CAM-B3LYP predicts that AgBiF4 in #141 has a frequency of the lowest Γ-point optical mode (negative values denote imaginary frequencies) of -29.62 cm-1.
DFT (r2SCAN) predicts that MgPbF6 in #148 (at the lattice parameters of CdPbF6) has a frequency of the lowest Γ-point optical mode (negative values denote imaginary frequencies) of 84.50 cm-1, a mean electronic dielectric constant ε_∞ of 2.179, a n_∞ (orientational average) of 1.476 and an extraordinary minus ordinary refractive index of 0.023.
hybrid DFT (HSE06) predicts that ZrTaSi in #74 has a frequency of the lowest Γ-point optical mode (negative values denote imaginary frequencies) of 65.66 cm-1.
PET-OMat-S (machine-learned potential) predicts that ZnAlAsTe in #160 has a frequency of the lowest Γ-point optical mode (negative values denote imaginary frequencies) of 52.10 cm-1, an isotropic average of the lattice thermal conductivity tensor at 300 K of 16.85 W m⁻¹ K⁻¹, a lattice contribution to the thermal conductivity normal to the c axis at 300 K of 17.66 W m⁻¹ K⁻¹, a κ_L,c(300 K) of 15.25 W m⁻¹ K⁻¹ and a directionally averaged lattice thermal conductivity at 300 K without isotope scattering of 17.40 W m⁻¹ K⁻¹.
hybrid DFT (HSE06) predicts that IrRhCu2 in #99 has a frequency of the lowest Γ-point optical mode (negative values denote imaginary frequencies) of 115.8 cm-1.
hybrid DFT (HSE06) gives WPtHg in #129 (at the lattice parameters of WPtAg) a frequency of the lowest Γ-point optical mode (negative values denote imaginary frequencies) of 12.78 cm-1.
DFT (r2SCAN) predicts that L12 Au3Cu has a frequency of the lowest Γ-point optical mode (negative values denote imaginary frequencies) of 79.80 cm-1.
DFT (r2SCAN) gives ScAl3N4 in P3m1 (-1% biaxial strain in the (0001) plane) a frequency of the lowest Γ-point optical mode (negative values denote imaginary frequencies) of 113.0 cm-1, an isotropic average of the lattice thermal conductivity tensor at 300 K of 102.0 W m⁻¹ K⁻¹, a lattice contribution to the thermal conductivity normal to the c axis at 300 K of 131.2 W m⁻¹ K⁻¹, a κ_L,c(300 K) of 43.56 W m⁻¹ K⁻¹ and a directionally averaged lattice thermal conductivity at 300 K without isotope scattering of 102.1 W m⁻¹ K⁻¹.
DFT-PBEsol predicts that Ta2S5 in #15 has a frequency of the lowest Γ-point optical mode (negative values denote imaginary frequencies) of 43.11 cm-1.
DFT (r2SCAN) predicts that CsRbCa2Bi2 in #99 has a frequency of the lowest Γ-point optical mode (negative values denote imaginary frequencies) of 42.00 cm-1, an isotropic average of the lattice thermal conductivity tensor at 300 K of 1.199 W m⁻¹ K⁻¹, a lattice contribution to the thermal conductivity normal to the c axis at 300 K of 1.504 W m⁻¹ K⁻¹, a κ_L,c(300 K) of 0.591 W m⁻¹ K⁻¹ and a directionally averaged lattice thermal conductivity at 300 K without isotope scattering of 1.225 W m⁻¹ K⁻¹.
PET-OMAD-S (machine-learned potential) gives CsInS2 in #119 a frequency of the lowest Γ-point optical mode (negative values denote imaginary frequencies) of 58.84 cm-1, an isotropic average of the lattice thermal conductivity tensor at 300 K of 2.188 W m⁻¹ K⁻¹, a lattice contribution to the thermal conductivity normal to the c axis at 300 K of 2.633 W m⁻¹ K⁻¹, a κ_L,c(300 K) of 1.300 W m⁻¹ K⁻¹ and a directionally averaged lattice thermal conductivity at 300 K without isotope scattering of 2.197 W m⁻¹ K⁻¹.
DFT (r2SCAN) gives PtAu3 in #123 (at the lattice parameters of NiAu3) a frequency of the lowest Γ-point optical mode (negative values denote imaginary frequencies) of 91.06 cm-1.